1. OH/NH-covered β-Si3N4(0001), with 6.0 OH nm⁻² and 6.0 NH nm⁻², tricarbonyl(cycloheptatriene)molybdenum adsorbed, 1.50 nm² cell: transition-state theory on HSE06-D3(BJ)//r2SCAN+rVV10 (remark: not checked against measurements; the slab has a lower form) Arrhenius parameter Ea of molecular desorption at 250 °C 0.71 eV, base-10 logarithm of the rate constant for desorption of the intact molecule in s⁻¹ at 150 °C 9.6, base-10 logarithm of the rate constant for desorption of the intact molecule in s⁻¹ at 250 °C 11.3, base-10 logarithm of the rate constant for desorption of the intact molecule in s⁻¹ at 350 °C 12.3, base-10 logarithm of the rate constant for desorption of the intact molecule in s⁻¹ at 450 °C 13.1
2. amorphous SiO2 with 4.1 OH per nm², carrying the product of O-H* + MoOF4 → O-MoOF3* + HF, H2 adsorbed, 1.45 nm² cell: transition-state theory on r2SCAN+rVV10 (remark: not checked against measurements; one patch of a glass that a learned potential made; the slab has a lower form) Arrhenius parameter Ea of molecular desorption at 250 °C 0.00 eV, log₁₀ of the Arrhenius prefactor for desorption of the intact molecule, in s⁻¹, at 250 °C 12.2, base-10 logarithm of the rate constant for desorption of the intact molecule in s⁻¹ at 150 °C 12.2, base-10 logarithm of the rate constant for desorption of the intact molecule in s⁻¹ at 250 °C 12.2, base-10 logarithm of the rate constant for desorption of the intact molecule in s⁻¹ at 350 °C 12.2, base-10 logarithm of the rate constant for desorption of the intact molecule in s⁻¹ at 450 °C 12.2
3. clean (110) facet of W, MoCl5 adsorbed on a full inhibitor layer of pyridine (bound by pyridine → C5H4N* + ½ H2; 4.7 per nm²), less one molecule per cell,, 1.48 nm² cell: transition-state theory on optB88-vdW//r2SCAN+rVV10 (remark: not checked against measurements; the inhibitors move aside, over an unknown barrier; with estimated vibrations) Arrhenius parameter Ea of molecular desorption at 400 °C 4.05 eV, base-10 logarithm of the rate constant for desorption of the intact molecule in s⁻¹ at 250 °C -20.4, base-10 logarithm of the rate constant for desorption of the intact molecule in s⁻¹ at 400 °C -11.6, base-10 logarithm of the rate constant for desorption of the intact molecule in s⁻¹ at 550 °C -6.1